Calculated properties

* Ag2 Be1 S4 Sn1 (space group I-4): r²SCAN rms displacement of Ag along c at 298 K 0.175 Å, 298 K rms displacement ⟨u_⊥c²⟩^(1/2) of silver atoms 0.160 Å, rms displacement of Be along c at 298 K 0.114 Å, 298 K rms displacement ⟨u_⊥c²⟩^(1/2) of beryllium atoms 0.112 Å, rms displacement of Sn along c at 298 K 0.102 Å, 298 K rms displacement ⟨u_⊥c²⟩^(1/2) of tin atoms 0.101 Å
* ordered Ga0.25Al0.75N (space group Pmn2_1): r²SCAN rms displacement u_rms of N along [100] at T = 298 K 0.058 Å, rms vibrational amplitude of N in the b direction at 298 K 0.059 Å, rms displacement of N along c at 298 K 0.060 Å
* Ca1 Cu1 N1 (space group P4_2/mmc): r²SCAN rms displacement of Ca along c at 298 K 0.078 Å, 298 K rms displacement ⟨u_⊥c²⟩^(1/2) of calcium atoms 0.082 Å, rms displacement of Cu along c at 298 K 0.111 Å, 298 K rms displacement ⟨u_⊥c²⟩^(1/2) of copper atoms 0.081 Å, rms displacement of N along c at 298 K 0.104 Å, 298 K rms displacement ⟨u_⊥c²⟩^(1/2) of nitrogen atoms 0.082 Å
* ordered Ga0.5Al0.5Sb (space group P-4m2): r2SCAN+rVV10 rms displacement of Ga along c at 298 K 0.108 Å, 298 K rms displacement ⟨u_⊥c²⟩^(1/2) of gallium atoms 0.106 Å, rms displacement of Al along c at 298 K 0.104 Å, 298 K rms displacement ⟨u_⊥c²⟩^(1/2) of aluminum atoms 0.106 Å, rms displacement of Sb along c at 298 K 0.098 Å, 298 K rms displacement ⟨u_⊥c²⟩^(1/2) of antimony atoms 0.099 Å
* Al1 C1 Co2 La2 (space group Immm): r²SCAN rms displacement u_rms of Al along [100] at T = 298 K 0.082 Å, rms vibrational amplitude of Al in the b direction at 298 K 0.090 Å, rms displacement of Al along c at 298 K 0.106 Å, rms displacement u_rms of C along [100] at T = 298 K 0.087 Å, rms vibrational amplitude of C in the b direction at 298 K 0.085 Å, rms displacement of C along c at 298 K 0.112 Å
* C4H6CdO2S4 (space group C2/c): r2SCAN+rVV10 rms displacement u_rms of C along [100] at T = 298 K 0.138 Å, rms vibrational amplitude of C in the b direction at 298 K 0.160 Å, rms displacement of C along c at 298 K 0.142 Å, rms displacement u_rms of O along [100] at T = 298 K 0.134 Å, rms vibrational amplitude of O in the b direction at 298 K 0.170 Å, rms displacement of O along c at 298 K 0.146 Å
* Al2 Ge2 O8 Sr1 (space group P-3): r²SCAN rms displacement of O along c at 298 K 0.097 Å, 298 K rms displacement ⟨u_⊥c²⟩^(1/2) of oxygen atoms 0.107 Å
* VTe (space group P4/nmm): r2SCAN+rVV10 rms displacement of V along c at 298 K 0.097 Å, 298 K rms displacement ⟨u_⊥c²⟩^(1/2) of vanadium atoms 0.101 Å, rms displacement of Te along c at 298 K 0.097 Å, 298 K rms displacement ⟨u_⊥c²⟩^(1/2) of tellurium atoms 0.110 Å
* Mn1 Nd1 O3 (space group Pnma): r2SCAN+U rms displacement u_rms of O along [100] at T = 298 K 0.086 Å, rms vibrational amplitude of O in the b direction at 298 K 0.076 Å, rms displacement of O along c at 298 K 0.075 Å
* mullite-type Bi2Al4O9: r²SCAN rms displacement u_rms of O along [100] at T = 298 K 0.078 Å, rms vibrational amplitude of O in the b direction at 298 K 0.075 Å, rms displacement of O along c at 298 K 0.080 Å
* Bi1 O4 Sc1 (space group Cmmm): r²SCAN rms displacement u_rms of O along [100] at T = 298 K 0.088 Å, rms vibrational amplitude of O in the b direction at 298 K 0.089 Å, rms displacement of O along c at 298 K 0.071 Å
* F4 Mg1 Rb1 Tl1 (space group I4mm): r²SCAN rms displacement of F along c at 298 K 0.126 Å, 298 K rms displacement ⟨u_⊥c²⟩^(1/2) of fluorine atoms 0.127 Å